First-principles data

We ran hybrid DFT (HSE06) on a Nb-on-Ti substitution in TiAg₂Cs₂S₄ in P4₂/mcm, #132 (site fraction 1/4) and found that its substitution energy is 2.1 eV.